rigid-ion Morse (force field) predicts that zirconium orthogermanate in #14 has a bulk modulus of 265 GPa. Experimentally, ZrGeO4 (I41/a) has a bulk modulus of 238 GPa. r2SCAN predicts that CoFe$_{14}$Mn in #139 has a density of states within about 0.4 eV of the Fermi energy of 0.825 states/eV per atom, a near-E$_F$ spin polarization of -19.16 % and a max. atomic spin moment m$_s$ of 2.583 μB. PBEsol predicts that NbRu$_2$Zn in #225 has a c$_{44}$ of 116.0 GPa, a VRH Poisson's ratio of 0.336, a polycrystalline P-wave velocity of 5.878 km s⁻¹, a polycrystalline transverse sound velocity of 2.922 km s⁻¹ and a Debye temperature Θ$_D$ from the average sound velocity of 402.4 K. GFN1-xTB (tight binding) gives β-gallium(III) nitride (-0.8% uniaxial strain along [110]) an E$_{strained}$ − E$_{unstrained}$ of 0.373 meV atom⁻¹ and a uniaxial stress (+ tensile, − compressive) of -1.165 GPa. PET-OMat-S (machine-learned potential) predicts that AgCo$_3$Cu$_4$ in #10 (remark: without LO-TO splitting) has a highest-frequency Γ mode without LO–TO splitting of 271 cm-1. PBEsol gives Co$_4$Ta$_5$W in #123 (at 3 GPa) a theoretical E$_{gap}$ of 0.00 eV. PBEsol predicts that AgScS2 in P3m1 has a V/N of 20.1 Å³/atom. rSCAN gives AlNbRu$_2$ in #123 a density of states within about 0.2 eV of the Fermi energy of 0.306 states/eV per atom and a Fermi velocity averaged over the Fermi surface of 4.487 10⁵ m/s. PET-OMat-S (machine-learned potential) predicts that zinc tin antimonide in #122 (+3% uniaxial strain along [100], other dimensions held) has an E$_{strained}$ − E$_{unstrained}$ of 5.018 meV atom⁻¹ and a uniaxial stress (+ tensile, − compressive) of 1.611 GPa. r2SCAN predicts that C$_4$H$_7$I$_2$NTe$_2$ in #9 (+3.6% uniaxial strain along [001], other dimensions held) has a theoretical direct band gap of 2.050 eV. r2SCAN+D4 predicts that C14N2H6SeS in P1 (remark: doubtful) has a m$_h$* (harmonic average over directions) of 0.489 m_0. r2SCAN predicts that In$_3$NiPd$_2$ in #156 has a density of states within about 0.2 eV of the Fermi energy of 0.442 states/eV per atom. rev-vdW-DF2 gives MoS$_4$Se$_2$Ta$_2$ in #187 a V/N of 20.2 Å³/atom. HSE06+D3 predicts that C16H4Br4N4 in P-1 (+1.2% biaxial strain in the (100) plane) has a V/N of 14.4 Å³/atom. r2SCAN+SOC gives HfPd2In in P4/mmm (+1.6% biaxial strain in the (001) plane, other dimensions held) a density of states within about 0.2 eV of the Fermi energy of 0.477 states/eV per atom, a Fermi velocity averaged over the Fermi surface of 4.178 10⁵ m/s, an E$_{strained}$ − E$_{unstrained}$ of 8.543 meV atom⁻¹ and a mean in-plane stress σ$_∥$ (positive = tensile) of 4.518 GPa. r2SCAN predicts that F$_2$SeTh in #59 (on the lattice of ThSF2) (remark: doubtful) has an effective mass of electrons of 2.03 m_0. HSE06 predicts that FeK$_2$Se$_2$ in #72 has a theoretical E$_{gap}$ of 1.59 eV. r2SCAN+rVV10 gives cesium tetrafluoroaurate(III) in #123 a density of states within about 0.2 eV of the Fermi energy of 0.154 states/eV per atom. SCAN predicts that IrMo$_2$O$_6$ in #164 (at 2.5 GPa) (remark: not the ground state) has a density of states within about 0.2 eV of the Fermi energy of 0.171 states/eV per atom, a near-E$_F$ spin polarization of -17.28 % and a max. atomic spin moment m$_s$ of 1.769 μB. r2SCAN gives Ga$_2$GeO in #122 (remark: doubtful: the average over energy may be far from the value at the Fermi level itself, and can even change the other way) a density of states within about 0.2 eV of the Fermi energy of 0.069 states/eV per atom. PET-MAD-S 1.6 (machine-learned potential) predicts that AlAuBaH6 in F-43m has a V/N of 12.8 Å³/atom. LDA gives CuPt$_7$ in #225 a density of states within about 0.2 eV of the Fermi energy of 1.216 states/eV per atom. PBEsol predicts that cubic O$_3$SrV in #221 (+1% uniaxial strain along [110]) (remark: doubtful) has a net magnetization of 0.06 μ_B/atom. revTPSS gives As$_2$BIn$_2$Sb in #44 (remark: doubtful: it includes the strain energy of another functional's geometry) a heat of formation of 0.22 eV/atom. r2SCAN gives Hf$_2$Sn in #194 a density of states within about 0.2 eV of the Fermi energy of 0.399 states/eV per atom, a shear modulus (VRH average) of 60.29 GPa, a Young's modulus (Voigt–Reuss–Hill average) of 155.0 GPa, a c$_{11}$ of 211.2 GPa, a c$_{12}$ of 99.94 GPa and a c$_{13}$ of 52.47 GPa. WC gives Mg$_2$OSc$_6$ in #225 (at 4.5 GPa) a density of states within about 0.2 eV of the Fermi energy of 1.048 states/eV per atom. PBEsol+SOC predicts that Fe3Ir in P4/mmm (+2.4% biaxial strain in the (001) plane) has a net magnetization of 2.18 μ_B/atom. GW (G0W0 from r2SCAN) predicts that F$_3$HLi$_4$ in #221 has a theoretical direct band gap of 11.21 eV. r2SCAN predicts that Sr4In3AuN4 in I4mm has a unit-cell parameter a of 5.374 Å, a c-axis lattice parameter of 16.73 Å, a crystal density of 6.514 g/cm^3, a mean distance to the closest neighbouring atom of 2.248 Å, a smallest first-neighbour distance of gold of 2.103 Å and a distance from gold to the furthest atom in its first coordination sphere of 2.103 Å. PBEsol gives Cd$_3$Ga$_3$Ge$_2$Pt in #189 (remark: doubtful) a density of states within about 0.2 eV of the Fermi energy of 0.442 states/eV per atom. HSE06 gives Cu$_2$Ti in #63 a density of states within about 0.2 eV of the Fermi energy of 0.182 states/eV per atom. mBEEF predicts that GeK$_2$PbSe$_4$Sn in #8 (remark: doubtful: it includes the strain energy of another functional's geometry) has a heat of formation of -0.71 eV/atom.